First-principles data

4H-SiC [P63mc], Ru on Si's site, 4H polytype, charge +1, spin 1/2, on the hexagonal site of Si, about C1 symmetry, nucleus: Si with 4 C at 1.87 to 1.91 Å, 3.11 Å from the atom with the most spin | r²SCAN on HSE06 geometries (remark: sensitive to the k-mesh; rough, as it's sensitive to the k-mesh; the isotropic part lacks core polarization) | A_iso(²⁹Si) -19.6 MHz | anisotropic ²⁹Si hyperfine constant b (A∥ = a + 2b) -2.59 MHz
c-elemental silicon, Al-Se pair (Al_Si–Se_Si), charge 0, spin 1/2, about C3v symmetry, nucleus: Si with 4 Si at 2.35 to 2.36 Å, 5.81 Å from the atom with the most spin, mean of 6 alike | PBEsol on HSE06 geometries (remark: probably depends on the cell's size; the isotropic part lacks core polarization) | A_iso(²⁹Si) -19.4 MHz | anisotropic ²⁹Si hyperfine constant b (A∥ = a + 2b) -0.45 MHz